At the RPBE//rev-vdW-DF2 level, the reaction Ru(CH2CHCHCH2)(PhEt)(g) + 12 HCOOH(g) → Ru(s) + 24 CO(g) + 20 H2(g) (PhEt: ethylbenzene) (remark: this method missed its lab check, putting depositions too far uphill) shows an electronic reaction energy of 24.99 eV, a reaction free energy with each gas at 1 bar (200 °C) of -0.73 eV, a reaction free energy with each gas at 1 bar (300 °C) of -5.01 eV and a reaction free energy with each gas at 1 bar (400 °C) of -9.32 eV.
At the r²SCAN+rVV10 level, the etch step (*Si)2(*SiF)GeF + HF(g) → (*Si)2GeF2 + *SiHF (HF breaking the Ge-Si dimer bond) on (100)-(2×1) Si0.5Ge0.5 with one F on each dimer atom (initial first coordination shell of one Ge: F at 1.74 Å and Si at 2.40, 2.41, 2.46 Å, in-plane cell area 1.22 nm²) (remark: one random arrangement of the alloy) shows a Ge-F distance at the transition state (a bond that the reaction forms) of 2.08 Å, a Si-H distance at the transition state (a bond that the reaction forms) of 2.14 Å, a F-H distance at the transition state (a bond that the reaction breaks) of 1.00 Å, a Ge-Si distance at the transition state (a bond that the reaction breaks) of 3.15 Å and a lower bound on the transition state's imaginary frequency of 210 cm-1.
According to HSE06 on r²SCAN+rVV10 geometries, the 180° domain wall on (11-20) in wurtzite Al0.333Sc0.333Ga0.333N (the armchair inversion boundary, one random arrangement of 240 sites) (remark: not checked against measurements) has a wall energy of 202 mJ/m² and a mean barrier for the wall to move one step, held flat of 198 mJ/m².
At the HISS level, the point defect N_Al in AlN (M_tot = 1 μ_B at q = -3, M_tot = 0 μ_B at q = -4, metastable state at q = -3) (remark: an unsure charge correction; one vibration describes it poorly; such values missed their lab check) shows a Huang Rhys factor (charge -3, from the geometry of charge -4) of 35, an effective phonon energy (charge -3, along the -3/-4 configuration coordinate) of 47 meV, a Huang Rhys factor (charge -4, from the geometry of charge -3) of 24, an effective phonon energy (charge -4, along the -3/-4 configuration coordinate) of 52 meV and an emission width at 0 K (hole capture at charge -4) of 0.47 eV.
According to PBE0-D3(BJ)//ωB97X-D3(BJ), the gas-phase ion-pair formation e⁻ + SiOFBr → SiOBr⁺ + F⁻ + e⁻ (remark: not checked against measurements) has a thermochemical threshold energy at 0 K of 11.80 eV.
At the r²SCAN level, an O atom (neighbours Zn at 1.94 Å (which has 4 O), Zn at 2.14 Å (5 O), In at 2.16 Å (6 O), In at 2.17 Å (4 O); 3.04 Å from the defect) at an O vacancy (charge +1; the missing O was bonded to 4 In; nearest metals In at 1.9 Å, In at 2.1 Å, In at 2.4 Å, In at 2.9 Å and In at 3.7 Å) in amorphous indium-zinc oxide (5:1 In:Zn) (remark: a learned potential made the glass; it may ionize in a larger cell; this form is never the stable one in HSE06) shows a net s spin on the atom (in its PAW sphere) of 0.005 electrons and a net p spin on the atom (in its PAW sphere) of 0.051 electrons.
At the r²SCAN-D4//ωB97X-D3(BJ) level, the gas-phase dissociative ionization e⁻ + YCl2(NEtMe) → YCl(NEtMe) + Cl⁺ + 2 e⁻ (remark: not checked against measurements) shows a thermochemical threshold energy at 0 K of 18.37 eV.
According to rev-vdW-DF2, atomic N on the Rh(111) surface (the most weakly bound atom of an adsorbed layer of 5.3 N atoms/nm² (3 per cell), with the others left on the surface, most stable site) has a vibrational frequency of N in the fixed host (lowest of three modes) of 460 cm⁻¹, a vibrational frequency of N in the fixed host (middle of three modes) of 464 cm⁻¹ and a vibrational frequency of N in the fixed host (highest of three modes) of 564 cm⁻¹.
At the HISS level, the point defect Au_Si in alpha-quartz SiO2 (M_tot = 1 μ_B at q = -2, M_tot = 0 μ_B at q = -3, metastable state at q = -2) (remark: an unsure charge correction; this method missed its lab check) shows a transition level above valence band (-2/-3) of 7.52 eV and a transition level below conduction band (-2/-3) of 1.45 eV.
At the HSE level, the point defect Mo_i in TiZrPb2O6 (space group R3m) (remark: this charge state isn't settled) shows a distance from the Mo atom to its nearest neighbour, O (charge -1) of 2.14 Å and a distance from the Mo atom to its nearest neighbour, O (charge -2) of 2.17 Å.
At the rev-vdW-DF2 level, the reaction Co(tmeda)Cl2* + SiCl3* → Co(tmeda)Cl* + SiCl4* on Co/Si-terminated CoSi(100) (tmeda: tetramethylethylenediamine) (remark: this method puts whole depositions too far uphill) shows a reaction energy (each species adsorbed separately) of 1.46 eV.
According to HSE, Gd on Si's site in 3C-SiC (space group F-43m) (with the pure elements as reservoirs) (remark: the guest's 4f shell is frozen; not checked against measurements) has a formation energy with Fermi level in mid gap of 4.97 eV, a most stable charge with Fermi level in mid gap of -1 e, a formation energy with Fermi level at valence band top (charge +1) of 4.72 eV, a formation energy with Fermi level at valence band top (charge 0) of 5.08 eV and a formation energy with Fermi level at valence band top (charge -1) of 6.09 eV.